Simulation summary

Compound & Space group & System & Theory & Remark & Highest zone-center phonon frequency [cm-1] \\
\hline
Rb₂TlAsO₄ & Imm2 & - & MACE-MPA-0 (machine-learned potential) & without LO-TO splitting & 750 \\
W₃NbC₂N₂ & Pmm2 & - & PET-OMat-S (machine-learned potential) & without LO-TO splitting & 668 \\
SrLiAs & P6₃/mmc & - & HISS & without LO-TO splitting & 392 \\
Ca₂RuZnO₆ & I4/m & on the lattice of Sr2RuZnO6 & r2SCAN & without LO-TO splitting & 700 \\
ScAu4 & I4/m & +0.8% uniaxial strain along [110] & PBEsol & without LO-TO splitting & 222 \\
RbMgTlF₄ & I4mm & +2.4% biaxial strain in the (001) plane, other dimensions held & PBEsol & without LO-TO splitting & 443 \\
Sr₂AuO₂Br & R3̄m & - & PBEsol & without LO-TO splitting & 595 \\
GeSiO4 & Pmmm & - & r2SCAN & without LO-TO splitting & 929 \\
In₂SnTeO₈ & Cmmm & at 4 GPa & HSE06 & without LO-TO splitting & 801 \\
tolovkite (IrSbS) & P2₁3 & - & r2SCAN & without LO-TO splitting & 359 \\
InAl₂GaAsSb₃ & Pm & - & PET-MAD-S 1.6 (machine-learned potential) & without LO-TO splitting & 327 \\
Ga₅N₂P₃ & R3m & - & PBEsol & without LO-TO splitting & 613 \\